First-principles data

crystal	space group	system	theory	remark	result	experiment
BaMg$_{3}$La$_{2}$	P4/mmm	uniaxial strain ε = -3% along [110]	HSE	-	lowest zone-center optical phonon frequency (negative if imaginary) 55.12 1/cm	-
SnAs$_{2}$Se$_{2}$Te$_{2}$	R3m	-	r2SCAN+rVV10	-	formation enthalpy -0.1 eV per atom	-
Sc$_{2}$Se$_{2}$Te	Immm	-	GGA-PBEsol	doubtful	mean clamped-ion dielectric constant 12.27; isotropically averaged refractive index n(λ → ∞) 3.503	-
NaSrSb	F$\bar{4}$3m	-	DD-PBE0	-	computed direct band gap 2.325 eV	-
hexagonal Y$_{2}$O$_{3}$	P$\bar{3}$m1	under biaxial strain of +1.6% in the (0001) plane	r²SCAN	-	static ε$_{r}$ 20	Y2O3 (Ia-3): static permittivity 15 (gate dielectric)
Tl$_{2}$PBi	I$\bar{4}$2d	-	r²SCAN	-	computed E$_{gap}$ 0.0 eV	-
CdSn$_{3}$Se$_{4}$	Pm$\bar{3}$m	-	r²SCAN	-	v$_{L}$ (polycrystal) 3.899 km/s; speed of sound (shear waves, polycrystal) 2.154 km/s; Θ$_{D}$ (elastic) 240.7 K	-
Hf$_{5}$Pt$_{3}$	P$\bar{4}$m2	uniaxial strain ε = +2% along [001]	r²SCAN	without LO-TO splitting	top zone-centre optical mode 232 1/cm	-